Simulation summary

Compound & Functional & Remark & Sheet-induced vacuum level shift [eV] \\
\hline
Pb(110) contact to monolayer phosphorene & r2SCAN+rVV10 & - & 0.599 \\
monolayer SnS2 on AuAl2(111) & r2SCAN+rVV10 & the sheet didn't stay whole & 0.853 \\
VSe$_2$ contact to monolayer BiOI & r2SCAN+rVV10 & - & -0.121 \\
monolayer SnO on IrTe2 & r2SCAN+rVV10 & - & -0.565 \\
1T-TaS$_2$ contact to monolayer WS$_2$ & r2SCAN+rVV10 & - & -0.124 \\
Ir(110) contact to monolayer PtTe$_2$ & r2SCAN+rVV10 & - & -0.355 \\
Cu(110) contact to monolayer InSe & r2SCAN+rVV10 & - & -0.151 \\
1T-TaSe$_2$ contact to monolayer h-BN & r2SCAN+rVV10 & - & -0.161 \\
AuAl$_2$(111) contact to monolayer MoSe$_2$ & r2SCAN+rVV10 & - & 0.142 \\
AuAl$_2$(111) contact to monolayer Sb$_2$Te$_3$ & r2SCAN+rVV10 & - & -0.203 \\
monolayer BiOBr on TaSe2 & r2SCAN+rVV10 & - & -0.056 \\
Cu(100) contact to monolayer Bi$_2$Se$_3$ & r2SCAN+rVV10 & the sheet didn't stay whole & 0.260 \\